formula; symmetry; case; method; remark; quadrupole coupling eQVzz/h of ²⁷Al [MHz]; field-gradient asymmetry η; net spin on the atom (in its Voronoi cell) [electrons]; net s spin on the atom (in its PAW sphere) [electrons]; net p spin on the atom (in its PAW sphere) [electrons]; net d spin on the atom (in its PAW sphere) [electrons]
sapphire (alumina); -; substitutional La impurity at the Al site complexed with a substitutional Si impurity at the Al site, charge 0, spin 1/2, about C1 symmetry, nucleus: Al with 6 O at 1.71 to 2.05 Å, 3.91 Å from the atom with the most spin; hybrid DFT (HSE06); this charge is never the stable one; -14.3; 0.26; 0.010; 0.005; 0.005; 0.002
wurtzite AlN; P63mc; Cr on Al's site, charge 0, spin 3/2, about Cs symmetry, nucleus: Al with 4 N at 1.88 to 1.90 Å, 3.13 Å from the atom with the most spin, mean of 2 alike; hybrid DFT (HSE06); -; 1.48; 0.88; 0.010; 0.003; 0.004; 0.002